Crystal	Space group	Functional	Slope of ln(magnetic moment) vs. ln(volume)	Bulk modulus [GPa]
CrCoGeO6	#102	r²SCAN+U	1.25	251
W3Ta4Ti4	#12	DFT (r2SCAN)	17.9	187